Calculated properties

With PBEsol, we obtain for trigonal TiW2SiC4 (#156) (+1% (0001) biaxial strain) (remark: without LO-TO splitting) a highest Γ-point phonon frequency of 721 cm^-1.